compound; system; theory; remark; result
bare m-HfO₂(-111) surface; ligand transfer O* + BBr3 → O-BBr2* + Br*, which hands Br to a top Hf atom (originally bonded to 6 O), 1.31 nm² surface cell; ωB97M-V//r2SCAN+rVV10; "not checked against measurements; a higher saddle may lie on the way; the saddle covers only a later part of the step"; apparent activation barrier relative to the separated reactants -3.09 eV
non-crystalline WO₃; reaction W-O + HF → W-F + H-O of one molecule with one W-O bond, lowest identified by screening such bonds; r2SCAN on r2SCAN+rVV10 geometries; "barely checked against measurements; a learned potential made the glass; its cells are open ones, with large voids; probably about 0.2 eV too low, to judge by coupled cluster on molecules; the search is unsure in glasses with a metal; the molecule may have easier ways to react; the attacked bond doesn't fully break; a higher saddle may lie on the way"; ΔE‡ (relative to the separated gas molecule and glass) -0.39 eV
non-crystalline Hf₂Si₂O₅N₂; reaction Hf-N + HCl → Hf-Cl + H-N of one molecule with one Hf-N bond, one 2.12 Å bond picked for low TS energy, with 3 O and 2 N on the attacked Hf and 1 Si and 2 Hf on the leaving N, whose other bonds make 99° and 135° with the reacting bond; r2SCAN+rVV10; "barely checked against measurements; a learned potential made the glass; probably about 0.2 eV too low, to judge by coupled cluster on molecules; the search is unsure in glasses with a metal; the attacked bond doesn't fully break"; "ΔE‡ (relative to the separated gas molecule and glass) 0.68 eV; barrier height from the molecule's lowest-energy configuration adjacent to the bond 0.43 eV"
non-crystalline TiO₂; reaction Ti-O + H2S → Ti-SH + H-O of one molecule with one Ti-O bond, representative scissile bond of 2.17 Å, attacked Ti center 6-fold coordinated by O, departing O 3-fold by Ti, angled 102° and 112° from that bond; r2SCAN+rVV10; "barely checked against measurements; a learned potential made the glass; other bonds change too; probably about 0.2 eV too low, to judge by coupled cluster on molecules; the search is unsure in glasses with a metal; the attacked bond doesn't fully break; includes a lasting rearrangement of the glass"; ΔE‡ (relative to the separated gas molecule and glass) 3.70 eV
borophosphosilicate glass with three B and two P to 14 Si (modelled as Si28B6P4O75); reaction B-O + H2S → B-SH + H-O of one molecule with one B-O bond, at one 1.37 Å bond picked for a low transition state, with the attacked B bonded to 3 O, and the leaving O to 1 B and 1 Si at an angle of 127° to the bond; rev-vdW-DF2 on r2SCAN+rVV10 geometries; "barely checked against measurements; the glass is a bond-switching model; probably about 0.2 eV too low, to judge by coupled cluster on molecules"; "ΔE‡ (relative to the separated gas molecule and glass) 1.02 eV; barrier height from the molecule's lowest-energy configuration adjacent to the bond 1.10 eV"
amorphous As2Se3; reaction As-Se + HF → As-F + H-Se of one molecule with one As-Se bond, at one 2.49 Å bond picked for a low transition state, with the attacked As bonded to 3 Se, and the leaving Se to 2 As at an angle of 90° to the bond; rev-vdW-DF2 on r2SCAN+rVV10 geometries; "barely checked against measurements; a learned potential made the glass; probably about 0.2 eV too low, to judge by coupled cluster on molecules"; "ΔE‡ (relative to the separated gas molecule and glass) 0.45 eV; barrier height from the molecule's lowest-energy configuration adjacent to the bond 0.69 eV"
(2×1)-reconstructed Si(100) carrying one H on every dimer atom; etch step I(g) → I (on its neighbour Si and a further Si), with the surface's Si-Si parted (the first reaction of I• near the Si-Si back bond of (*Si)2(*SiH)SiI), 1.18 nm² surface cell; rev-vdW-DF2//r2SCAN+rVV10; "r2SCAN+rVV10 missed its lab check on barriers; a barrierless path may exist; a lower path may exist; another bond may react more easily; semilocal DFT tends to lower or remove radicals' barriers; the saddle may be that of another motion; without the halogen atom's spin-orbit coupling"; apparent activation barrier relative to the separated reactants -0.38 eV
amorphous SiOₓ with x = 1.5 (modelled as Si44O66); reaction Si-Si + H2 → Si-H + H-Si of one molecule with one Si-Si bond, at one 2.36 Å bond picked for a low transition state and for a low product, with the attacked Si bonded to 2 O and 2 Si, and the leaving Si to 2 O and 2 Si at angles of 100°, 101° and 108° to the bond; rev-vdW-DF2 on r2SCAN+rVV10 geometries; "barely checked against measurements; the glass is a bond-switching model; other bonds change too; probably about 0.2 eV too low, to judge by coupled cluster on molecules; the highest of 2 saddles"; "ΔE‡ (relative to the separated gas molecule and glass) 1.79 eV; barrier height from the molecule's lowest-energy configuration adjacent to the bond 1.41 eV"